We ran rev-vdW-DF2 on an interstitial Si atom located within the sheet of suspended monolayer MoSi₂N₄ (remark: the same atoms are lower as another defect; not checked against measurements) and found that its formation energy when neutral (from diamond-structure Si) is 7.48 eV.